{"formula": "rutile NiF2", "sg": "P42/mnm", "case": "+3% biaxial strain in the (001) plane, other dimensions held", "xc": "DFT-PBEsol", "remark": "doubtful; without LO-TO splitting", "highest-frequency Γ mode without LO–TO splitting [1/cm]": 369}
{"formula": "SiC", "sg": "Cm", "xc": "WC", "density of states N(E) averaged over approximately E_F ± 0.2 eV [states/eV per atom]": 0.108}
{"formula": "monoclinic ordered InAs₀.₆₂₅Sb₀.₃₇₅", "sg": "Pm, monoclinic", "case": "+3% (100) biaxial strain", "xc": "PET-OMat-S (machine-learned potential)", "total energy per atom referenced to zero strain [meV per atom]": 14.83, "mean in-plane stress σ_∥ (positive = tensile) [GPa]": 2.380}
{"formula": "triclinic SnGeSi₂O₈", "sg": "P1, triclinic", "case": "+3% (001) biaxial strain", "xc": "DFT-r2SCAN", "theoretical band-gap energy [eV]": 3.7}
{"formula": "PbHfO3", "sg": "Amm2", "xc": "DFT-PBEsol", "formation energy [eV atom⁻¹]": -2.7}
{"formula": "monoclinic AgCu₂Sn", "sg": "Pm, monoclinic", "xc": "SevenNet-l3i5 (machine-learned potential)", "V/N [Å³/atom]": 16}
{"formula": "EuSrSeTe", "sg": "R3m", "case": "-1.5% uniaxial strain along [0001]", "xc": "DFT-PBE", "remark": "doubtful", "density of states N(E) averaged over approximately E_F ± 0.2 eV [states/eV per atom]": 0.459, "spin polarization near E_F [%]": 84.94}
{"formula": "W2IrNi", "sg": "Pmmm", "xc": "PET-OMat-S (machine-learned potential)", "remark": "without LO-TO splitting", "highest-frequency Γ mode without LO–TO splitting [1/cm]": 234}